DFT results

HSE gives a pair made of a missing N atom and a missing Ga atom (v_N–v_Ga) in wurtzite gallium nitride (space group No. 186) (charge +2, spin 1, about Cs symmetry, nucleus: Ga with 4 N at 1.87 to 1.97 Å, 4.67 Å from the atom with the most spin) a quadrupole coupling eQVzz/h of ⁶⁹Ga of -27.2 MHz, a field-gradient asymmetry η of 0.34, a net spin on the atom (in its Voronoi cell) of 0.000 electrons, a net s spin on the atom (in its PAW sphere) of -0.001 electrons and a net d spin on the atom (in its PAW sphere) of 0.002 electrons. PBEsol on HSE06 geometries gives a pair made of a missing Zn atom and Al on the Ga site (v_Zn–Al_Ga) in monoclinic IGZO (space group No. 10) (Ga and Zn ordered in rows, charge -1, spin 1/2, about C1 symmetry, nucleus: Ga with 5 O at 1.87 to 2.15 Å, 1.9 Å from the atom with the most spin) (remark: this charge is never the stable one) a quadrupole coupling eQVzz/h of ⁶⁹Ga of -8.00 MHz and a net spin on the atom (in its Voronoi cell) of -0.005 electrons.